Computed values

* a-InGaO (In:Ga = 1:5), Ga atom (bonded to 4 O; 3.95 Å from the defect) at an O vacancy (charge +2; the missing O was bonded to 1 In and 2 Ga; nearest metals Ga at 1.7 Å, Ga at 2.3 Å, In at 2.5 Å, Ga at 3.0 Å and Ga at 3.2 Å): LAK on r2SCAN geometries (remark: such values missed their lab check; a learned potential made the glass) ⁷¹Ga quadrupole coupling C_Q (eQV_zz/h) 9.2 MHz
* a-GaZnO (Ga:Zn = 5:1), Ga atom (bonded to 4 O; 2.98 Å from the defect) at interstitial H (charge -1; as H on metal; nearest metals Zn at 1.6 Å, Ga at 1.7 Å, Ga at 3.0 Å, Ga at 3.1 Å and Ga at 3.6 Å): r2SCAN (remark: such values missed their lab check; a learned potential made the glass; usually not the lowest form at this charge; the sign means little, as η is near 1) ⁷¹Ga quadrupole coupling C_Q (eQV_zz/h) -18.9 MHz, EFG asymmetry parameter η 0.95
* amorphous InGaZnO_x (In/Ga/Zn molar ratio 3/2/1), Ga atom (neighbours O at 1.82, 1.93, 2.00 and 2.15 Å; H at 1.62 Å; nearest metal In at 2.92 Å; 1.62 Å from the defect) at an O vacancy holding one H (charge +1; as H on metal; the missing O was bonded to 2 In, 1 Ga and 1 Zn; nearest metals Ga at 1.8 Å, Zn at 2.1 Å, In at 2.2 Å, In at 2.5 Å and In at 3.4 Å): HSE06 on r2SCAN geometries (remark: such values missed their lab check; a learned potential made the glass) ⁷¹Ga quadrupole coupling C_Q (eQV_zz/h) -30.4 MHz, EFG asymmetry parameter η 0.17
* amorphous InGaZnO_x (In/Ga/Zn molar ratio 1/2/1), Ga atom (bonded to 4 O at 1.82 to 1.93 Å) (the higher in coupling of 2 such), pristine structure from quench run 7: r2SCAN with semicore states (remark: such values missed their lab check; a learned potential made the glass) ⁷¹Ga quadrupole coupling C_Q (eQV_zz/h) 21.3 MHz
* amorphous InGaZnO_x (In/Ga/Zn molar ratio 10/1/1), Ga atom (with a share of the trapped electrons; neighbours O at 1.89, 1.89 and 1.94 Å; nearest metal In at 2.81 Å; 1.58 Å from the defect) at an O vacancy with one H 2.5 Å away (charge -1; as H on metal; the missing O was bonded to 3 In and 1 Ga; the metals nearest to the vacant site are Ga at 1.6 Å, In at 2.1 Å, In at 2.2 Å, In at 2.4 Å and In at 3.6 Å): r2SCAN (remark: such values missed their lab check; a learned potential made the glass; the structure isn't a minimum in HSE06; metals trap two of the electrons, and in HSE06 such forms are almost never as stable as charge +1; the sign means little, as η is near 1) ⁷¹Ga quadrupole coupling C_Q (eQV_zz/h) -16.4 MHz, EFG asymmetry parameter η 0.93
* amorphous InGaZnO_x (In/Ga/Zn molar ratio 1/4/1), Ga atom (bonded to 4 O; 2.87 Å from the defect) at interstitial H (charge -1; as H on metal; nearest metals Ga at 1.6 Å, Zn at 1.8 Å, Ga at 2.8 Å, Ga at 2.9 Å and Ga at 3.0 Å): r2SCAN (remark: such values missed their lab check; a learned potential made the glass; usually not the lowest form at this charge) ⁷¹Ga quadrupole coupling C_Q (eQV_zz/h) 12.2 MHz, EFG asymmetry parameter η 0.84
* a-InGaO (In:Ga = 1:2), Ga atom (bonded to 4 O; 3.83 Å from the defect) at an O vacancy (charge +2; the missing O was bonded to 3 Ga; nearest metals Ga at 2.0 Å, Ga at 2.1 Å, Ga at 2.2 Å, In at 3.2 Å and Ga at 3.7 Å): HSE06 on r2SCAN geometries (remark: such values missed their lab check; a learned potential made the glass; includes a lasting rearrangement of the glass) ⁷¹Ga quadrupole coupling C_Q (eQV_zz/h) -16.0 MHz
* a-GaZnO (Ga:Zn = 2:1), Ga atom (bonded to 4 O at 1.81 to 1.91 Å) (the higher in coupling of 2 such), pristine structure from quench run 7: LAK on r2SCAN geometries (remark: such values missed their lab check; a learned potential made the glass) ⁷¹Ga quadrupole coupling C_Q (eQV_zz/h) 15.2 MHz
* amorphous InGaZnO_x (In/Ga/Zn molar ratio 1/3/6), Ga atom (bonded to 4 O; 3.87 Å from the defect) at an O vacancy with one H 2.5 Å away (charge -1; as H on metal; the missing O was bonded to 1 Ga and 2 Zn; the metals nearest to the vacant site are Zn at 1.3 Å, Ga at 1.7 Å, Ga at 2.8 Å, Zn at 2.9 Å and Zn at 3.4 Å): r2SCAN (remark: such values missed their lab check; a learned potential made the glass; metals trap two of the electrons, and in HSE06 such forms are almost never as stable as charge +1; the sign means little, as η is near 1) ⁷¹Ga quadrupole coupling C_Q (eQV_zz/h) -16.7 MHz, EFG asymmetry parameter η 0.98
* amorphous Ga2O3, Ga atom (bonded to 5 O at 1.79 to 2.13 Å), pristine structure from quench run 7: r2SCAN with semicore states (remark: such values missed their lab check; a learned potential made the glass) ⁷¹Ga quadrupole coupling C_Q (eQV_zz/h) -35.7 MHz
* amorphous InGaZnO4, Ga atom (bonded to 4 O; 2.92 Å from the defect) at an O vacancy holding one H (charge -1; as H on metal; the missing O was bonded to 1 In, 2 Ga and 1 Zn; nearest metals Zn at 1.9 Å, Ga at 1.9 Å, In at 2.5 Å, Ga at 2.9 Å and Ga at 3.1 Å): HSE06 on r2SCAN geometries (remark: such values missed their lab check; a learned potential made the glass; it may ionize in a larger cell; metals trap two of the electrons, and in HSE06 such forms are almost never as stable as charge +1; includes a lasting rearrangement of the glass) ⁷¹Ga quadrupole coupling C_Q (eQV_zz/h) 17.4 MHz
* a-GaZnO (Ga:Zn = 1:1), Ga atom (bonded to 4 O at 1.77 to 1.90 Å), pristine structure from quench run 4: LAK on r2SCAN geometries (remark: such values missed their lab check; a learned potential made the glass) ⁷¹Ga quadrupole coupling C_Q (eQV_zz/h) -26.2 MHz
* a-InGaO (In:Ga = 1:1), Ga atom (bonded to 5 O; 2.62 Å from the defect) at interstitial H (charge -1; as a hydroxyl; nearest metals In at 2.4 Å, Ga at 2.6 Å, In at 2.8 Å, Ga at 3.1 Å and Ga at 3.3 Å): LAK on r2SCAN geometries (remark: such values missed their lab check; a learned potential made the glass; metals trap two of the electrons, and in HSE06 such forms are almost never as stable as charge +1) ⁷¹Ga quadrupole coupling C_Q (eQV_zz/h) 28.4 MHz
* amorphous InGaZnO_x (In/Ga/Zn molar ratio 2/3/1), Ga atom (bonded to 4 O at 1.83 to 1.86 Å), pristine structure from quench run 8: r2SCAN with semicore states (remark: such values missed their lab check; a learned potential made the glass) ⁷¹Ga quadrupole coupling C_Q (eQV_zz/h) 11.7 MHz
* amorphous InGaZnO_x (In/Ga/Zn molar ratio 1/3/2), Ga atom (bonded to 5 O; 3.72 Å from the defect) at an O vacancy (charge +2; the missing O was bonded to 1 In, 1 Ga and 2 Zn; nearest metals Ga at 1.9 Å, Zn at 2.3 Å, Zn at 2.3 Å, In at 2.8 Å and Zn at 3.4 Å): LAK on r2SCAN geometries (remark: such values missed their lab check; a learned potential made the glass) ⁷¹Ga quadrupole coupling C_Q (eQV_zz/h) -12.8 MHz
* a-InGaO (In:Ga = 2:1), Ga atom (bonded to 4 O; to 5 O without the defect; 3.04 Å from the defect) at interstitial H (charge +1; as a hydroxyl; nearest metals In at 2.3 Å, In at 2.6 Å, In at 2.7 Å, In at 2.7 Å and Ga at 3.0 Å): r2SCAN (remark: such values missed their lab check; a learned potential made the glass) ⁷¹Ga quadrupole coupling C_Q (eQV_zz/h) 19.3 MHz, EFG asymmetry parameter η 0.89